Simulation summary

- monoclinic SnCd2Cs2Te4 (C2/m): DFT (r2SCAN) calculated band gap 1.12 eV
- trigonal ZnHgCd4S6 (P3m1): MACE-MPA-0 (machine-learned potential) (remark: without LO-TO splitting) highest zone-center phonon frequency 292 cm-1
- Cu3AlNi2 (P3m1): PET-OMat-S (machine-learned potential) elastic constant C44 53.78 GPa, Poisson's ratio (Hill average) 0.327, longitudinal speed of sound in a polycrystal 5.329 km/s, transverse speed of sound in a polycrystal 2.702 km/s, elastic Debye temperature 394.8 K
- cubic Cu3CrTe4 (P-43m): hybrid DFT (HSE06) density of states within about 0.4 eV of the Fermi level 0.401 states/eV per atom, spin polarisation near the Fermi level 21.27 %, largest spin moment on one atom 3.191 μB
- rhombohedral LiScO2 (R-3m): AM05 (remark: doubtful: it includes the strain energy of another functional's geometry) formation energy -2.82 eV/atom
- tetragonal AlGaNiZn (P4mm): DFT (r2SCAN) volume 13.5 Å³/atom
- monoclinic NbLaSrBaO6 (Cm): rev-vdW-DF2 formation energy -3.27 eV/atom
- trigonal CaBa2H6 (P-3m1): SevenNet-0 (machine-learned potential) volume 16.6 Å³/atom
- Na2H2SSe (Pm): DFT-PBEsol bulk modulus 21 GPa
- hexagonal ZnNb4GeC2 (P-6m2): SG4 calculated band gap 0.00 eV
- monoclinic ZrSnNa2Se3S (Pm): SevenNet-l3i5 (machine-learned potential) formation energy -1.08 eV/atom
- MnP-type palladium monosilicide, -2.4% uniaxial strain parallel to [001]: LAK density of states within about 0.2 eV of the Fermi level 0.259 states/eV per atom